[r2SCAN meta-GGA] YMg0.5Zn0.5 (Pm-3m), substitutionally disordered alloy: mean first-shell distance R for Y–Mg pairs = 3.25 angstrom, mean first-shell distance R for Y–Zn pairs = 3.15 angstrom
[r2SCAN meta-GGA] trigonal Al12CaO27Si4 (P-3), (11-22)-oriented surface, terminated by O (out of 3 O), with half a plane of O, 2 O (out of 3 O) and O beneath: surface energy per unit area = 1.6 J/m²
[r2SCAN meta-GGA] monoclinic O8Sr2Ti3 (C2/m): V/N = 13 Å³ per atom
[r2SCAN meta-GGA] monoclinic CoNi5 (C2/m), (20-1)-oriented surface, CoNi2-terminated, with 3 Ni beneath: workfunction = 5.0 eV
[r2SCAN meta-GGA] V0.25La0.75Pd3 (Pm-3m), substitutionally disordered alloy: formation energy = -0.7 eV/atom
[r²SCAN+rVV10] rhombohedral STc3Te4Th8 (R-3m): minimum Th–Tc interatomic distance = 2.82 angstrom, minimum Th–S interatomic distance = 2.98 angstrom, minimum Th–Te interatomic distance = 3.22 angstrom
[r2SCAN meta-GGA] orthorhombic CGaTi3 (Cmcm), (021)-oriented surface, terminated by half a plane of Ti, with Ti beneath and, on the other side, Ga-terminated, with half a plane of Ti and C beneath: average surface energy of the two slab faces = 2.45 J/m², directionally averaged mean tensile surface stress f = 1.3 N/m
[r2SCAN meta-GGA] hexagonal Mg8N6Zn (P63/mcm), (11-20)-oriented surface, Mg6N3-terminated, with Mg4Zn2N6 beneath, from the bulk band edges: valence band maximum below the vacuum level = 4.0 eV
[r2SCAN meta-GGA] Zn0.875Mg0.125GeP2 (I-42d), substitutionally disordered alloy: V/N = 20 Å³ per atom
[r2SCAN meta-GGA] HfO2 (Pca21), Sc on Hf's site next to Ti on Hf's site (remark: the host may rearrange around Sc_Hf–Ti_Hf(+1)): charge-state transition level (0/+1) referenced to the VBM = -0.05 eV
[r²SCAN with HSE06 band edges] tetragonal GeLi2S4Sr (I-42m): n-type pinning energy below the conduction band minimum = 0.68 eV
[r2SCAN meta-GGA] rhombohedral AsCuO3 (R-3), (2-1-19)-oriented surface, O-terminated, with Cu2As2O4 beneath: surface energy per unit area = 0.2 J/m²
[PBE0] wurtzite ZnO (P63mc), N on O's site next to interstitial H: charge-state transition level (0/+1) referenced to the VBM = 0.65 eV
[r2SCAN meta-GGA] monoclinic O3Y2 (C2/m), small hole polaron: self-trapping energy E_ST = 0.52 eV, trap level above the valence band edge = 1.88 eV, lattice distortion energy = 1.36 eV
[r²SCAN with HSE06 band edges] γ-O2Te, Te vacancy: number of unpaired electrons per defect of charge +2 = 0.00, number of unpaired electrons per defect of charge +1 = 1, number of unpaired electrons per defect of charge 0 = 2, number of unpaired electrons per defect of charge -4 = 0.00
[HSE06 hybrid DFT] GaN, C at the Ga position next to Ge at the Ga position (remark: at or just beyond a band edge in HSE06): charge-state transition level (0/+1) referenced to the VBM = 3.23 eV, charge-state transition level (0/+1) under the CBM = -0.03 eV
[PBE0] AlN, C at the N position next to an Al vacancy (remark: C_N–v_Al can rearrange into a lower defect): charge-state transition level (-3/-2) referenced to the VBM = 3.54 eV
[r²SCAN+rVV10] MoSe1.273Te0.727 (R3m), substitutionally disordered alloy: mean first-shell distance R for Mo–Se pairs = 2.54 angstrom, mean first-shell distance R for Mo–Te pairs = 2.71 angstrom
[r2SCAN meta-GGA] hexagonal NiPW (P-62m), (0001)-oriented surface, W3P-terminated, with Ni3P2 beneath and, on the other side, Ni3P2-terminated, with W3P beneath: average surface energy of the two slab faces = 2.13 J/m², directionally averaged mean tensile surface stress f = 3.1 N/m
[r²SCAN with HSE06 band edges] triclinic Ge2Lu2O7 (P-1), interstitial O (remark: further charges may be stable): emission bandwidth at room temperature for electron capture by a center of charge -1 = 0.79 eV
[r2SCAN meta-GGA] tetragonal InPd2Pr2 (P4/mbm), (110)-oriented surface, Pd-terminated, with Pr2Pd2 beneath: workfunction = 3.9 eV
[HSE06 hybrid DFT] triclinic BaO7P2Zn (P-1), Li at the Zn position (remark: further charges may be stable): charge-state transition level (-1/0) referenced to the VBM = 0.77 eV, charge-state transition level (-1/0) under the CBM = 5.74 eV
[r²SCAN with HSE06 band edges] orthorhombic C4N4PtRb2 (Imma), H interstitial, at the chemical potential limit most favorable to the defect: defect formation enthalpy with the Fermi energy at midgap = 1.19 eV
[r2SCAN meta-GGA] GaCrNbO6 (P42nm), (100) surface, ending in 3 O over GaCrNb: workfunction = 6.8 eV